Cd3Zn2S3Se2 [R3m], (11-20) surface, 6.1 Å film
functional: SCAN
ionization potential: 6.04 eV